{"compound": "free-standing rhombohedral (R3) HfO₂(111) slab with 5 cation layers", "system": "indexed on a 5.1 × 5.1 × 5.1 Å cell, with 2 H2O taken up on each face per 44 Å² cell, faces named by its polarization as cut", "method": "PBEsol on r²SCAN+rVV10 geometries", "remark": "not checked against measurements; the film left that phase as it relaxed, and what it became depends on the search", "excess energy per surface area (mean of both faces, relative to the crystal and free H2O at 0 K) [J/m²]": -0.018, "energy relative to the bulk monoclinic (P21/c) phase and free H2O at 0 K [meV per cation]": 187.5}
{"compound": "Pca2_1 ZrO₂ (001) slab in vacuum (6 cation layers)", "system": "c as the polar axis, negative surface decorated with H⁺ and positive surface with OH⁻, 1 of each per 1×2 cell of area 53 Å²", "method": "PBEsol on r²SCAN+rVV10 geometries", "remark": "not checked against measurements; includes the effect of the field from its faces' net charge", "excess energy per surface area (mean of both faces, relative to the crystal and free H2O at 0 K) [J/m²]": 1.356, "energy relative to the bulk monoclinic (P21/c) phase and free H2O at 0 K [meV per cation]": 428.8}
{"compound": "a free-standing (001) film of 6 cation layers cut from polar orthorhombic (Pca21) Hf0.5Zr0.5O2", "system": "polar axis c, Hf and Zr in alternate planes, at -3% biaxial strain, bare, faces named by its polarization as cut", "method": "one-shot HSE06 on r²SCAN+rVV10 orbitals and geometries", "remark": "not checked against measurements; the film left that phase as it relaxed, and what it became depends on the search", "excess energy per surface area (mean of both faces, relative to the equally strained crystal) [J/m²]": 1.306, "energy relative to the bulk monoclinic (P21/c) phase without strain [meV per cation]": 498.8}